At the transition-state theory on RPBE//r2SCAN+rVV10 level, the reaction Zn-O-H* + Hf(NMe2)4 → Zn-O-Hf(NMe2)3* + HNMe2 (next cycle's ligand exchange; following O-H* + ZnMe2 → O-ZnMe* + CH4 and then O-ZnMe* + H2O → O-Zn(OH)* + CH4; the grafted Zn is bonded to one O and one OH of the surface) on α-cristobalite SiO2(101) surface with a single-silanol density of 4.9 nm⁻² (cell cross-section 1.63 nm² parallel to the surface) (remark: r2SCAN+rVV10 missed its lab check on barriers; a barrierless path may exist; a lower path may exist; the products lie above the transition state) shows a log₁₀ of the first-order rate constant for reaction from the adsorbed state, in s⁻¹, at 100 °C of 10.2 and a log₁₀ of the first-order rate constant for reaction from the adsorbed state, in s⁻¹, at 200 °C of 10.8.
According to transition-state theory on rev-vdW-DF2//r2SCAN+rVV10, the reaction SnCl4(g) + H* → SnCl3* + HCl(g) (exchange with a surface group; the two bonds swap partners) at a surface Ge atom next to Ge on Si(001) surface with a 2×1 surface unit cell and H termination (cell cross-section 2.36 nm² parallel to the surface) (remark: not checked against measurements; other bonds change too) has a log₁₀ of the first-order rate constant for reaction from the adsorbed state, in s⁻¹, at 800 °C of 8.9 and a log₁₀ of the first-order rate constant for reaction from the adsorbed state, in s⁻¹, at 1000 °C of 9.5.
According to transition-state theory on RPBE//r2SCAN+rVV10, the etch step (*Si)2SiCl2 → the surface without it + SiCl2(g) (SiCl2 leaving; once the site has reacted with 1 HCl) on Si(111) with one H on each top Si atom (simulation cell with a 1.15 nm² cross-section parallel to the surface) (remark: r2SCAN+rVV10 missed its lab check on barriers; the products lie above the transition state; the saddle may be that of another motion) has a log10 of the rate constant of the barrier-crossing step at 25 °C, with k in s⁻¹ of -16.7, a log10 of the rate constant of the barrier-crossing step at 250 °C, with k in s⁻¹ of -3.0 and a log10 of the rate constant of the barrier-crossing step at 600 °C, with k in s⁻¹ of 4.4.